Formula, Functional, Surface formation energy [J m-2]
C49 TiSi2(101) surface, r2SCAN+rVV10, 1.95